Relaxed structures from a DFT study of interstitial H at the Zn core of the 30° Shockley partial in ZnTe (F-43m)

They can include metastable forms and reference structures, such as a clean host or a free molecule. Learned potentials proposed many of the starting structures, and made any amorphous part.

The defect in the dipole's cell (HTe288Zn288, charge +1), relaxed in r2SCAN:
577
Lattice="23.1802 -21.2111 1.0321 21.8721 21.2111 -1.1864 0 0 17.2967" pbc="T T T"
Te 11.875 10.101 -0.563
Zn 29.39 11.079 -0.528
Te 29.392 13.697 -0.492
Te 16.929 6.581 -0.388
Zn 26.924 7.535 -0.41
Te 19.412 10.123 -0.378
Te 26.908 10.166 -0.43
Zn 14.389 10.936 -0.438
Zn 21.91 11.016 -0.375
Te 14.433 13.621 -0.408
Zn 16.953 14.507 -0.355
Zn 24.426 14.569 -0.382
Zn 24.512 3.984 -0.265
Te 24.453 6.623 -0.348
Zn 19.422 7.466 -0.349
Te 21.924 13.665 -0.349
Te 24.464 17.21 -0.309
Zn 19.56 18.098 -0.245
Te 27.236 -0.451 -0.056
Zn 22.229 0.44 -0.069
Zn 29.654 0.521 -0.065
Zn 14.735 0.338 0
Zn 19.897 -3.095 0.108
Te 17.427 -3.983 0.17
Zn 27.42 -3.102 0.152
Te 32.583 -3.913 0.259
Te 15.009 -7.513 0.351
Zn 32.558 -6.622 0.385
Zn 12.474 -3.079 0.351
Zn 10.018 -6.625 0.588
Te 10.002 -4.022 0.641
Te 40.219 -4.035 0.798
Zn 5.098 -3.088 0.81
Zn 35.053 -3.093 0.785
Te 42.829 -0.457 0.907
Te 5.181 -0.441 0.93
Te 35.349 -0.435 0.968
Zn 2.739 0.461 1.03
Zn 40.383 0.469 0.979
Te 40.555 3.105 1.18
Zn 5.521 3.969 1.278
Zn 35.689 4.109 1.333
Te 35.679 6.714 1.402
Zn 33.146 0.757 1.546
Zn 8.107 7.453 1.486
Te 10.689 2.968 1.567
Te 33.178 3.306 1.597
Zn 30.651 7.598 1.61
Te 30.651 10.211 1.619
Zn 13.171 3.887 1.722
Te 13.152 6.565 1.675
Te 28.192 6.657 1.747
Te 15.655 10.101 1.734
Zn 25.654 11.046 1.74
Zn 28.157 14.588 1.686
Zn 28.219 4.031 1.823
Te 20.699 6.607 1.823
Zn 15.653 7.432 1.764
Zn 23.183 7.5 1.812
Te 23.164 10.144 1.786
Zn 18.157 10.986 1.783
Te 18.183 13.647 1.811
Te 25.661 13.683 1.769
Zn 20.691 14.543 1.822
Te 18.285 3.069 1.88
Te 25.781 3.091 1.906
Zn 20.762 3.958 1.904
Te 20.751 17.194 1.907
Zn 23.259 18.109 1.872
Zn 11.173 0.294 1.982
Te 23.504 -0.451 2.107
Te 30.962 -0.436 2.115
Zn 18.498 0.427 2.099
Zn 25.959 0.455 2.085
Te 16.052 -0.473 2.169
Te 26.156 -18.102 2.284
Zn 21.198 -17.202 2.311
Te 21.173 -3.977 2.277
Te 28.733 -3.97 2.333
Zn 16.166 -3.107 2.336
Zn 23.651 -3.096 2.265
Te 21.255 -14.561 2.389
Te 28.754 -14.579 2.406
Zn 23.765 -13.678 2.373
Te 23.778 -11.028 2.396
Zn 26.283 -10.159 2.418
Zn 18.786 -10.135 2.431
Te 18.753 -7.501 2.41
Te 26.27 -7.499 2.381
Zn 21.239 -6.62 2.363
Zn 28.771 -6.641 2.436
Zn 31.232 -3.112 2.379
Zn 16.311 -13.638 2.475
Te 31.3 -11.075 2.509
Te 16.291 -11.016 2.51
Zn 13.757 -6.643 2.528
Te 13.716 -4.029 2.481
Zn 33.805 -10.213 2.615
Te 33.82 -7.518 2.561
Zn 11.28 -10.136 2.676
Te 11.268 -7.523 2.721
Zn 36.333 -6.697 2.766
Zn 8.81 -3.1 2.846
Te 6.307 -3.997 2.947
Te 36.405 -4.011 2.855
Zn 38.946 -3.118 2.937
Te 8.861 -0.477 3.083
Te 39.093 -0.46 3.108
Zn 6.442 0.478 3.085
Zn 44.083 0.46 3.085
Te 1.482 -0.448 3.179
Zn 36.673 0.522 3.16
Te 6.778 3.107 3.445
Zn 39.359 4.027 3.358
Te 36.849 3.136 3.467
Zn 9.368 3.911 3.641
Zn 34.427 7.59 3.587
Te 9.353 6.584 3.672
Zn 31.877 4.146 3.782
Te 31.923 6.743 3.755
Zn 11.873 7.423 3.819
Te 11.88 10.113 3.764
Zn 29.391 11.08 3.796
Te 29.392 13.699 3.834
Te 14.508 3.045 3.939
Te 16.934 6.588 3.944
Zn 26.924 7.536 3.913
Te 26.909 10.166 3.894
Zn 14.386 10.974 3.881
Te 14.419 13.65 3.891
Zn 24.426 14.569 3.943
Te 29.486 3.13 3.988
Zn 16.994 3.931 4.026
Te 24.452 6.623 3.975
Zn 19.427 7.471 3.98
Te 19.414 10.125 3.95
Zn 21.911 11.017 3.952
Te 21.925 13.665 3.978
Zn 16.932 14.527 3.968
Te 24.468 17.21 4.017
Te 22.047 3.081 4.081
Zn 24.51 3.985 4.057
Zn 19.517 18.094 4.069
Te 12.356 -0.5 4.31
Te 19.777 -0.456 4.272
Te 27.236 -0.45 4.267
Zn 14.789 0.418 4.32
Zn 22.233 0.442 4.252
Zn 29.658 0.515 4.252
Te 24.936 -3.975 4.44
Zn 19.901 -3.097 4.43
Te 22.408 -18.106 4.464
Zn 24.932 -17.213 4.454
Te 25 -14.562 4.532
Te 22.502 -7.5 4.529
Zn 24.994 -6.627 4.531
Te 17.435 -3.99 4.497
Zn 27.423 -3.101 4.466
Te 17.523 -14.554 4.623
Zn 20.027 -13.666 4.56
Zn 27.521 -13.7 4.57
Te 20.028 -11.026 4.588
Te 27.538 -11.035 4.586
Zn 22.526 -10.147 4.558
Te 30.055 -7.506 4.612
Zn 17.493 -6.622 4.576
Te 32.577 -3.918 4.589
Zn 12.458 -3.108 4.634
Zn 30.054 -10.19 4.664
Zn 15.04 -10.141 4.686
Te 15.014 -7.521 4.68
Zn 32.555 -6.618 4.697
Te 12.54 -11.007 4.82
Zn 10.023 -6.641 4.907
Te 10.004 -4.032 4.979
Zn 35.103 -3.133 4.993
Te 40.173 -4.022 5.083
Zn 5.101 -3.089 5.13
Te 42.819 -0.46 5.231
Te 5.188 -0.443 5.238
Te 35.352 -0.448 5.274
Zn 2.746 0.461 5.348
Zn 40.368 0.46 5.289
Zn 10.045 0.296 5.406
Te 40.552 3.1 5.502
Zn 5.537 3.965 5.619
Zn 35.687 4.112 5.657
Te 35.678 6.716 5.727
Te 10.587 2.961 5.809
Zn 8.117 7.436 5.844
Zn 33.16 0.746 5.863
Te 33.179 3.299 5.92
Zn 30.651 7.599 5.934
Te 30.652 10.213 5.943
Te 13.127 6.513 6
Zn 28.149 14.581 6.013
Zn 13.135 3.805 6.055
Zn 28.218 4.032 6.142
Te 20.703 6.605 6.148
Te 28.192 6.658 6.07
Zn 15.626 7.418 6.088
Zn 23.186 7.498 6.137
Te 15.641 10.095 6.05
Te 23.165 10.14 6.111
Zn 18.144 10.985 6.107
Zn 25.653 11.041 6.065
Te 18.172 13.649 6.129
Te 25.657 13.676 6.094
Zn 20.682 14.544 6.144
Te 18.294 3.068 6.21
Te 25.779 3.092 6.228
Zn 20.769 3.958 6.231
Te 20.734 17.196 6.219
Zn 23.248 18.107 6.192
Te 23.501 -0.451 6.431
Te 30.964 -0.434 6.436
Zn 18.505 0.425 6.416
Zn 25.955 0.456 6.406
Te 16.058 -0.467 6.485
Te 26.165 -18.103 6.608
Zn 21.191 -17.204 6.635
Te 21.17 -3.978 6.602
Zn 16.156 -3.105 6.647
Zn 23.645 -3.095 6.582
Te 21.252 -14.563 6.712
Te 28.76 -14.584 6.737
Zn 23.762 -13.679 6.696
Te 23.775 -11.028 6.719
Zn 26.28 -10.159 6.739
Te 18.752 -7.501 6.737
Te 26.266 -7.5 6.703
Zn 21.238 -6.621 6.687
Zn 28.765 -6.639 6.75
Te 28.725 -3.969 6.653
Zn 31.223 -3.11 6.689
Zn 16.311 -13.638 6.8
Te 31.301 -11.086 6.843
Te 16.292 -11.017 6.836
Zn 18.786 -10.135 6.756
Zn 13.755 -6.626 6.843
Te 13.703 -4.012 6.798
Zn 33.801 -10.206 6.937
Te 33.818 -7.515 6.88
Zn 11.281 -10.131 7.001
Te 11.269 -7.518 7.05
Zn 36.334 -6.686 7.071
Te 36.399 -4.006 7.129
Zn 8.773 -3.062 7.152
Zn 38.937 -3.123 7.241
Te 6.292 -4.009 7.273
Te 39.089 -0.463 7.429
Zn 6.48 0.389 7.407
Zn 36.666 0.517 7.449
Zn 44.085 0.456 7.402
Te 8.873 -0.51 7.545
Te 1.488 -0.449 7.499
Zn 39.356 4.024 7.677
Te 6.763 3.053 7.782
Te 36.847 3.131 7.788
Zn 34.426 7.592 7.91
Zn 9.355 3.777 7.987
Te 9.362 6.502 8.014
Zn 31.878 4.144 8.1
Te 31.923 6.742 8.079
Zn 11.861 7.41 8.135
Te 11.876 10.102 8.081
Zn 29.391 11.078 8.121
Zn 26.925 7.534 8.237
Te 26.909 10.165 8.219
Zn 14.381 10.972 8.198
Te 14.412 13.653 8.206
Te 29.393 13.697 8.157
Te 14.493 3.006 8.266
Te 29.484 3.134 8.31
Zn 16.967 3.919 8.339
Te 16.93 6.581 8.261
Te 24.453 6.622 8.301
Zn 19.422 7.468 8.3
Te 19.412 10.124 8.27
Zn 21.909 11.016 8.274
Te 21.923 13.665 8.299
Zn 16.929 14.527 8.289
Zn 24.425 14.568 8.266
Te 24.464 17.209 8.339
Te 22.05 3.08 8.408
Zn 24.513 3.983 8.382
Zn 19.512 18.094 8.387
Te 12.339 -0.551 8.502
Te 19.77 -0.454 8.599
Te 27.231 -0.449 8.587
Zn 14.736 0.338 8.649
Zn 22.229 0.439 8.578
Zn 29.652 0.52 8.562
Te 22.407 -18.108 8.785
Zn 24.931 -17.215 8.773
Te 17.427 -3.983 8.818
Te 24.921 -3.979 8.76
Zn 19.898 -3.096 8.755
Zn 27.399 -3.101 8.773
Te 17.522 -14.556 8.947
Te 24.996 -14.563 8.854
Zn 20.026 -13.668 8.883
Zn 27.514 -13.696 8.891
Te 20.027 -11.029 8.912
Te 27.535 -11.033 8.908
Zn 22.525 -10.15 8.882
Te 22.5 -7.503 8.853
Te 30.048 -7.499 8.93
Zn 17.49 -6.616 8.9
Zn 24.992 -6.631 8.854
Te 32.567 -3.915 8.904
Zn 30.048 -10.179 8.98
Zn 15.038 -10.134 9.008
Te 15.009 -7.512 8.999
Zn 32.546 -6.614 9.003
Zn 12.476 -3.079 9.001
Te 12.54 -11.006 9.143
Zn 10.019 -6.625 9.236
Zn 35.104 -3.135 9.247
Te 10.004 -4.023 9.29
Te 40.163 -4.019 9.401
Zn 5.097 -3.088 9.458
Te 42.819 -0.46 9.551
Te 5.18 -0.442 9.578
Te 35.349 -0.449 9.585
Zn 40.37 0.464 9.596
Zn 2.738 0.459 9.677
Te 40.553 3.102 9.823
Zn 5.521 3.968 9.927
Zn 35.684 4.111 9.972
Te 35.676 6.715 10.05
Zn 8.106 7.45 10.133
Zn 33.154 0.741 10.174
Te 10.689 2.968 10.215
Te 33.177 3.295 10.242
Te 13.152 6.566 10.322
Zn 30.652 7.597 10.257
Te 30.652 10.21 10.268
Zn 28.158 14.587 10.334
Zn 13.172 3.888 10.37
Te 28.192 6.657 10.395
Zn 15.652 7.44 10.408
Te 15.652 10.11 10.368
Te 23.165 10.143 10.434
Zn 18.154 10.991 10.428
Zn 25.655 11.046 10.388
Te 18.178 13.654 10.447
Te 25.662 13.682 10.416
Te 18.286 3.069 10.529
Zn 28.219 4.031 10.467
Te 20.7 6.606 10.471
Zn 23.184 7.499 10.46
Zn 20.688 14.546 10.465
Te 20.736 17.197 10.535
Zn 23.249 18.109 10.513
Zn 11.174 0.294 10.63
Te 25.781 3.09 10.554
Zn 20.763 3.957 10.553
Zn 18.499 0.427 10.748
Zn 25.957 0.455 10.729
Te 16.053 -0.473 10.818
Te 23.503 -0.452 10.756
Te 30.952 -0.427 10.753
Te 26.155 -18.104 10.932
Te 21.172 -3.978 10.926
Zn 23.649 -3.096 10.912
Zn 21.194 -17.204 10.956
Te 21.253 -14.563 11.036
Zn 23.763 -13.681 11.021
Te 23.774 -11.031 11.044
Te 26.262 -7.505 11.029
Zn 21.238 -6.621 11.011
Te 28.68 -3.979 10.965
Zn 16.168 -3.107 10.985
Zn 31.15 -3.102 10.954
Te 28.753 -14.581 11.054
Zn 16.309 -13.638 11.121
Zn 26.278 -10.164 11.064
Zn 18.785 -10.135 11.079
Te 18.752 -7.501 11.058
Zn 28.76 -6.649 11.073
Te 13.718 -4.029 11.13
Te 31.296 -11.078 11.155
Te 16.29 -11.016 11.158
Te 33.809 -7.527 11.19
Zn 13.758 -6.643 11.177
Zn 33.803 -10.225 11.256
Zn 11.281 -10.137 11.326
Te 11.269 -7.523 11.37
Zn 36.316 -6.718 11.387
Te 36.41 -4.013 11.411
Zn 8.811 -3.1 11.495
Te 6.307 -3.997 11.595
Zn 38.959 -3.092 11.561
Te 8.861 -0.477 11.731
Zn 6.442 0.478 11.733
Zn 36.669 0.527 11.75
Zn 44.08 0.459 11.723
Te 1.479 -0.449 11.825
Te 39.093 -0.446 11.752
Zn 39.359 4.027 11.996
Te 6.778 3.107 12.093
Te 36.846 3.134 12.109
Zn 34.428 7.589 12.236
Zn 9.369 3.91 12.289
Te 9.353 6.584 12.32
Zn 31.879 4.142 12.422
Te 31.924 6.741 12.403
Te 11.88 10.113 12.41
Zn 29.391 11.079 12.444
Zn 11.873 7.42 12.467
Te 26.909 10.166 12.542
Zn 14.39 10.963 12.52
Te 14.426 13.65 12.516
Te 29.392 13.699 12.482
Te 14.508 3.046 12.587
Te 29.485 3.133 12.636
Te 16.934 6.59 12.588
Te 24.453 6.623 12.624
Zn 19.427 7.472 12.626
Zn 26.925 7.535 12.561
Te 19.413 10.127 12.594
Zn 21.911 11.018 12.598
Te 21.925 13.667 12.622
Zn 16.948 14.521 12.614
Zn 24.426 14.57 12.589
Te 22.048 3.081 12.73
Zn 16.994 3.932 12.672
Zn 24.511 3.984 12.706
Te 24.463 17.211 12.659
Zn 19.532 18.098 12.707
Te 19.778 -0.456 12.921
Te 27.232 -0.45 12.916
Zn 22.235 0.441 12.902
Zn 29.65 0.52 12.889
Te 12.356 -0.5 12.958
Zn 14.79 0.418 12.968
Te 22.407 -18.106 13.109
Zn 24.932 -17.214 13.101
Te 17.437 -3.99 13.147
Te 24.931 -3.976 13.093
Zn 19.904 -3.097 13.081
Zn 27.413 -3.099 13.119
Zn 34.788 -2.874 13.069
Te 24.999 -14.563 13.18
Zn 20.026 -13.667 13.206
Zn 27.52 -13.702 13.218
Te 20.027 -11.027 13.236
Te 27.535 -11.037 13.234
Zn 22.525 -10.148 13.206
Te 22.501 -7.501 13.178
Zn 17.494 -6.623 13.225
Zn 24.993 -6.629 13.181
Te 32.44 -3.938 13.194
Te 17.521 -14.554 13.269
Zn 30.05 -10.198 13.311
Zn 15.04 -10.142 13.335
Te 15.015 -7.521 13.329
Te 30.044 -7.51 13.259
Zn 32.552 -6.667 13.323
Zn 12.458 -3.108 13.283
Te 12.54 -11.009 13.469
Zn 10.023 -6.641 13.556
Te 10.004 -4.032 13.628
Te 40.18 -4.021 13.712
Zn 5.098 -3.089 13.776
Te 42.823 -0.458 13.878
Te 5.187 -0.443 13.885
Te 35.351 -0.438 13.908
Zn 40.381 0.478 13.919
Zn 2.744 0.462 13.993
Zn 10.045 0.295 14.054
Te 40.553 3.109 14.146
Zn 5.537 3.964 14.267
Zn 35.688 4.109 14.297
Te 35.679 6.712 14.376
Zn 33.152 0.755 14.515
Te 10.587 2.961 14.458
Zn 8.117 7.433 14.493
Te 33.179 3.304 14.569
Te 13.127 6.513 14.649
Zn 30.651 7.599 14.58
Te 30.652 10.212 14.591
H 35.858 -3.528 14.715
Zn 13.135 3.804 14.704
Te 28.192 6.658 14.719
Zn 15.627 7.414 14.734
Te 15.643 10.093 14.695
Zn 25.653 11.042 14.713
Te 25.655 13.677 14.741
Zn 28.148 14.582 14.661
Zn 28.218 4.032 14.793
Te 20.702 6.606 14.795
Zn 23.186 7.498 14.784
Te 23.164 10.141 14.758
Zn 18.148 10.978 14.753
Te 18.18 13.645 14.774
Zn 20.691 14.544 14.791
Zn 23.255 18.108 14.838
Te 18.294 3.069 14.857
Te 25.78 3.091 14.878
Zn 20.768 3.958 14.879
Te 20.739 17.197 14.863
Te 16.058 -0.467 15.133
Te 23.503 -0.451 15.083
Te 30.958 -0.419 15.087
Zn 18.505 0.425 15.064
Zn 25.957 0.456 15.059
Zn 23.65 -3.095 15.24
Te 26.165 -18.103 15.255
Zn 21.196 -17.201 15.28
Zn 23.763 -13.677 15.344
Zn 21.239 -6.62 15.337
Te 21.174 -3.978 15.254
Te 28.724 -3.968 15.309
Zn 16.156 -3.105 15.295
Te 21.253 -14.56 15.359
Te 28.759 -14.584 15.386
Zn 16.313 -13.64 15.448
Te 23.776 -11.027 15.368
Zn 26.281 -10.158 15.389
Zn 18.786 -10.136 15.405
Te 18.753 -7.501 15.386
Te 26.269 -7.498 15.353
Zn 28.769 -6.639 15.407
Te 13.703 -4.012 15.446
Zn 31.206 -3.074 15.366
Te 31.3 -11.087 15.492
Te 16.292 -11.019 15.485
Te 33.808 -7.515 15.532
Zn 13.755 -6.626 15.491
Zn 33.801 -10.221 15.586
Zn 11.28 -10.132 15.65
Te 11.269 -7.518 15.698
Zn 36.35 -6.852 15.73
Zn 8.77 -3.062 15.799
Te 6.289 -4.008 15.919
Zn 39.129 -3.083 15.922
Te 36.6 -4.126 16.106
Te 1.49 -0.448 16.147
Te 39.116 -0.445 16.079
Zn 6.479 0.389 16.054
Zn 44.09 0.461 16.051
Te 8.872 -0.51 16.193
Zn 36.693 0.508 16.168
Zn 39.362 4.022 16.328
Te 6.763 3.054 16.43
Te 36.847 3.126 16.435
Zn 9.355 3.775 16.636
Zn 34.428 7.591 16.56
Te 9.361 6.501 16.663
Te 31.923 6.744 16.727
Zn 31.877 4.147 16.753
Zn 11.86 7.407 16.785
Te 14.493 3.006 16.915
Te 29.485 3.134 16.962
Zn 16.967 3.919 16.987
Te 22.049 3.081 17.057
Te 12.338 -0.551 17.15
Te 19.77 -0.454 17.248
Te 22.408 -18.105 17.433
Zn 24.933 -17.213 17.421
Te 24.936 -3.976 17.416
Te 24.998 -14.561 17.502
Zn 20.028 -13.669 17.532
Zn 27.516 -13.694 17.54
Zn 22.527 -10.148 17.531
Te 22.504 -7.501 17.502
Zn 17.49 -6.616 17.549
Zn 24.996 -6.629 17.506
Te 17.523 -14.558 17.596
Te 20.028 -11.029 17.561
Te 27.538 -11.03 17.557
Zn 30.051 -10.177 17.633
Te 30.056 -7.495 17.584
Zn 15.039 -10.135 17.657
Te 12.54 -11.007 17.791
